## bare m-ZrO2(-111) with adsorbed SOCl2, coverage 0.75 per nm², reacted: split into SOCl (on O and Zr) and Cl (on Zr), 1 S-Cl bond opened
rev-vdW-DF2//r2SCAN+rVV10 results
remark: not checked against measurements; other products may be lower
energy of reactive adsorption from the gas phase, negative for exothermic adsorption: -2.72 eV